Calculated properties

We ran r2SCAN+rVV10 on a free-standing (001) film of 6 cation layers cut from antipolar orthorhombic (Pbca) Hf0.5Zr0.5O2 (indexed on a 10.0 × 5.2 × 5.1 Å cell, Hf and Zr in alternate planes, with 2 H2O taken up on each face per 53 Å² cell) (remark: not checked against measurements) and found that its average metal–OH bond length of surface μ_1-OH is 2.02 Å, its average q_Bader of surface OH bound to 1 cation is -0.68 e, its average bond length d_avg between surface OH and its 2 coordinating cations is 2.20 Å and its mean net Bader charge of OH bridging 2 cations at the surface is -0.69 e. We ran r2SCAN+rVV10 on an m-HfO2 (111) slab in vacuum (P21/c, 5 cation layers) (with 1 H2O taken up on each face per 49 Å² cell) (remark: not checked against measurements) and found that its average metal–OH bond length of surface μ_1-OH is 2.04 Å, its average q_Bader of surface OH bound to 1 cation is -0.66 e, its average bond length d_avg between surface OH and its 2 coordinating cations is 2.11 Å and its mean net Bader charge of OH bridging 2 cations at the surface is -0.67 e.